| crystal | system | theory | remark | trap level Et − Ev (0/−) [eV] | trap depth Ec − Et (0/−) [eV] | trap level Et − Ev (−/2−) [eV] | trap depth Ec − Et (−/2−) [eV] |
|---|---|---|---|---|---|---|---|
| M-type terbium orthotantalate | Ti_Ta defect | r2SCAN with HSE06 band edges | further charges may be stable; 4f levels left out | 1.12 | 4.59 | 5.20 | 0.51 |